formula; space group; case; functional; remark; ν_harm [cm-1]; vibrational wavenumber in the harmonic approximation using a cell with 64 sites and a single k point [cm-1]
diamond cubic Si; Fd-3m; B on Si's site next to Ga on Si's site, charge 0, C3v symmetry, local vibrational mode: the only one, 2-fold degenerate; r2SCAN; "the structure may be metastable in r2SCAN; the ground state's spin is unsure; the structure changed as it relaxed; a nearby empty level may soften the modes too much"; 647; 649